Computed values

HSE06 ΔSCF on r²SCAN+rVV10 geometries run on clean amorphous InGaZnO4, C atom (bonded to O and 2 C) of intact adsorbed hexafluoroacetylacetone (enol), coverage 0.86 per nm² (remark: not checked against measurements; one small patch, and a learned potential made the glass; at best metastable, as a reacted form is lower; a bond of the surface opens) finished: core-level C 1s binding-energy shift (relative to C bonded to O and 2 C in gaseous Hhfac, 1.23, 1.43 and 1.54 Å from its heavy neighbours) = -1.74 eV
optB88-vdW//r²SCAN+rVV10 run on a-SiO2 with an OH site density of 4.1 sites/nm², reaction O-[C4H12NSi]* + WF6 → O-WF5* + [C4H12NSi]F at a full inhibitor layer of bis(dimethylamino)dimethylsilane (bound by SiMe2(NMe2)2 + H* → SiC4H12N* + C2H7N; 2.1 per nm²), 1.45 nm² cell (remark: not checked against measurements; one patch of a glass that a learned potential made; the slab has a lower form) finished: transition-state energy (relative to the separated reactants) = 1.11 eV, activation barrier (from the adsorbed state) = 1.68 eV, reaction energy (from the separated reactants to the adsorbed products) = -0.28 eV, reaction energy (from the separated reactants to the separated products) = -0.25 eV